Simulation summary

| formula | system | theory | remark | result |
|---|---|---|---|---|
| isolated slab with 6 metal-atom layers built from bulk P42/nmc HfO2 in the (110) orientation | clean surfaces, (2×1) surface unit cell, relaxed under symmetry constraints, indices of the 3.6 × 3.6 × 5.2 Å bulk cell | LDA on r2SCAN+rVV10 geometries | not checked against measurements; keeps its phase only while its symmetry is held | specific surface energy (mean of both faces) 2.25 J/m²; ΔE_tot w.r.t. the bulk P21/c phase 724.5 meV per cation; unsigned vacuum potential jump ΔV_vac between opposite faces 0.00 eV |
| a free-standing (100) film of 16 cation layers cut from tetragonal (P42/nmc) ZrO2 | indexed on a 3.6 × 3.6 × 5.2 Å cell, bare | r2SCAN+rVV10 | not checked against measurements | specific surface energy (mean of both faces) 1.65 J/m²; ΔE_tot w.r.t. the bulk P21/c phase 301.9 meV per cation; E_rel of the parent crystal (reference: bulk monoclinic P21/c) 60.9 meV per cation; unsigned vacuum potential jump ΔV_vac between opposite faces 0.00 eV |
| a free-standing (100) film of 6 cation layers cut from non-polar orthorhombic (Pbcn) Hf0.5Zr0.5O2 | indexed on a 4.9 × 5.7 × 5.2 Å cell, Hf and Zr in alternate planes, with 1 H2O taken up on each face per 30 Å² cell | one-shot HSE06 on r2SCAN+rVV10 orbitals and geometries | the same calculation in r2SCAN+rVV10 missed its lab check | specific surface energy (mean of both faces, relative to the crystal and free H2O at 0 K) 0.92 J/m²; integral adsorption energy per H2O, starting from the uncovered film (negative for exothermic uptake) -1.791 eV |